1. the gas-phase protolysis RuCl4 + HN(CH3)2 → Ru(N(CH3)2)Cl3 + HCl: ωB97X-D3(BJ) (remark: a ground state's spin is unsure) first reactant's reacting Ru–Cl bond length 2.16 Å, Mayer bond order of the reacting Ru-Cl bond in the first reactant 1.10, first reactant's Hirshfeld charge on ruthenium 0.51 e